an O vacancy near the interface of amorphous SiO2 on amorphous InGaZnO4 (5.6 Å into the amorphous SiO2 from interface 1) was studied in HISS (remark: one site in one model; one charge is only metastable; includes a wider rearrangement of the stack; an unsure charge correction; the same calculation in HSE06 missed its lab check), where its (+2/+1) charge transition level above the VBM of amorphous InGaZnO$_{4}$ equals 5.41 eV and its (+2/0) charge transition level above the VBM of amorphous InGaZnO$_{4}$ equals 4.92 eV.